Compound	Case	Method	Remark	Result
thermal ALD of CoSi2 on Si-terminated CoSi2(111) from CoCp(CO)2, then SiH4, then H2	doses: 10 Pa for 2 s then 100 Pa for 10 s then 100 Pa for 10 s, with 5 s purges	a mean-field microkinetic model on rev-vdW-DF2 (worse than guessing on published processes)	this model missed its lab check; growth from the precursor alone may be false; the model has no sink for the precursor's carbon, so any that stays limits growth; self-limited growth	net number of Co atoms deposited per unit area per cycle at 300 °C 2.6 atoms/nm²; net number of Si atoms deposited per unit area per cycle at 300 °C 5.1 atoms/nm²; net number of Co atoms deposited per unit area per cycle at 400 °C 3.6 atoms/nm²; net number of Si atoms deposited per unit area per cycle at 400 °C 7.2 atoms/nm²
Co(CH2CHCH2)(CO)3 + 1,3-CHD thermal ALD of Co on an Co(0001) substrate	doses: 10 Pa for 2 s then 100 Pa for 10 s, with 5 s purges, chd: 1,3-cyclohexadiene	a mean-field microkinetic model on r2SCAN+rVV10//rev-vdW-DF2 (worse than guessing on published processes)	this model missed its lab check; the model has no sink for the precursor's carbon, so any that stays limits growth; saturation is unsure, as dense layers rebuild the surface; unlimited, CVD-like growth from an endless supply of gas, with solid C favoured; the precursor alone deposits more if its residues can form a compound	net number of Co atoms deposited per unit area per cycle at 300 °C 4.9 atoms/nm²